Q: What does r²SCAN+rVV10 give for TiI4 adsorbed on Ir(111), with a quarter layer of O in fcc hollows (2×2) (coverage 0.98 per nm², intact) (remark: at best metastable, as a reacted form is lower in r2SCAN+rVV10; a bond of the surface opens)?
A: The min. d(I–Ir), adsorbate I to surface Ir is 2.65 Å, the min. d(Ti–Ir), adsorbate Ti to surface Ir is 2.83 Å, the min. d(Ti–O), adsorbate Ti to surface O is 1.73 Å and the maximum change in I–Ti bond length upon adsorption is 0.432 Å.